HSE06 run on Zn2MgS2Se (space group P3m1, #156) (remark: doubtful: it includes the strain energy of another functional's geometry) finished: heat of formation = -1.11 eV/atom
MACE-MPA-0 (machine-learned potential) run on Ni5Si (space group Cmmm, #65) finished: heat of formation = -0.28 eV/atom
PBEsol run on PtMo2B2 (space group Immm, #71) finished: heat of formation = -0.41 eV/atom
HSE06 run on W3Ti5 (space group Cmmm, #65) (remark: doubtful: it includes the strain energy of another functional's geometry) finished: heat of formation = 0.11 eV/atom
PBEsol run on Cs2Cd2SSe2 (space group C2/m) finished: heat of formation = -0.91 eV/atom
PET-OMat-S (machine-learned potential) run on MgTiAgIn (space group P4mm) finished: heat of formation = -0.10 eV/atom
r2SCAN run on AlInCaSe4 (space group I-4, #82) finished: heat of formation = -1.23 eV/atom
PBEsol+D3 run on K4CdP2 (space group R-3m) finished: heat of formation = -0.34 eV/atom
PBEsol run on TiTaB4 (space group Pmma, #51), 2 + 2 superlattice finished: heat of formation = -0.96 eV/atom
MACE-MPA-0 (machine-learned potential) run on Cd2YBiO6 (space group R3) finished: heat of formation = -1.78 eV/atom
vdW-DF-C09 run on TiIrRhCu (space group Pmmm) finished: heat of formation = -0.54 eV/atom
r2SCAN run on CuIrWV (space group Pmmm, #47) finished: heat of formation = -0.10 eV/atom
HSE06 run on Ti3Nb2HfN6 (space group P312, #149) finished: heat of formation = -1.31 eV/atom
SOGGA run on InTi2HfC (space group P4/mmm, #123) finished: heat of formation = -0.59 eV/atom
RPA@r2SCAN run on ZrZnSi (space group P-6m2) finished: heat of formation = -0.51 eV/atom
RPA@r2SCAN run on OsMnSi4 (space group P4/mmm, #123) finished: heat of formation = -0.19 eV/atom
N12 run on InBi2AsTa4O16 (space group P1, #1) (remark: doubtful: it includes the strain energy of another functional's geometry) finished: heat of formation = -2.22 eV/atom
HSE06+D3(BJ) run on Sn2TiS3Se3 (space group P3m1) finished: heat of formation = -0.80 eV/atom
HSE06 run on InB3P4 (space group P-4m2, #115) (remark: doubtful: it includes the strain energy of another functional's geometry) finished: heat of formation = -0.16 eV/atom
HSE06 run on Al2InNiZn2Ti3 (space group Amm2, #38) finished: heat of formation = -0.34 eV/atom
r2SCAN run on AlInNa2Se2S2 (space group C2, #5) finished: heat of formation = -1.19 eV/atom
HSE06 run on Mo3C2 (space group R-3c) finished: heat of formation = -0.08 eV/atom [experimental value: Mo3C2 (phase not stated): formation enthalpy -64 kJ/mol, or -0.133 eV/atom]
PBEsol run on VTaSc6O2 (space group Fm-3m, #225) finished: heat of formation = -1.09 eV/atom
r2SCAN run on CaAu2O4 (space group I41/a) finished: heat of formation = -1.24 eV/atom
PET-OMat-S (machine-learned potential) run on PtTa2 (space group I4/mcm, #140) finished: heat of formation = -0.43 eV/atom
r2SCAN run on CdZn5Te5Se (space group Cm, #8) finished: heat of formation = -0.58 eV/atom
r2SCAN run on K4H2O2BrCl (space group Pm, #6) finished: heat of formation = -1.72 eV/atom
LDA run on CaSrSi4 (space group I-4m2, #119) finished: heat of formation = -0.44 eV/atom
r2SCAN+rVV10 run on Al3CoY3Si2 (space group P-62m, #189) finished: heat of formation = -0.75 eV/atom
PBEsol run on BiCdSbTe (space group R3m, #160) finished: heat of formation = -0.04 eV/atom
PBEsol run on Ti5Rh3 (space group Im-3m) finished: heat of formation = -0.63 eV/atom
PBEsol run on SnPb3Ba2S6 (space group C2, #5) finished: heat of formation = -1.07 eV/atom